First-principles data

rev-vdW-DF2 predicts that the band of the symmetric Si-Cl stretch of Cl bonded to Si (mixed with the skeletal bend at Si bonded to C, two Cl and O; one mode per cell) at the reacting site before the step O-H* + O-Si(nPr)Cl2* → (O)2Si(nPr)Cl* + HCl (earlier: Si(nPr)Cl3 binds at O-H and loses Cl as HCl) on amorphous SiO₂ surface model (OH coverage = 4.1 nm⁻²) (cell area 1.5 nm²) (remark: one small patch, and a learned potential made the glass) has a mean bond distance of the stretching bonds of 2.061 Å.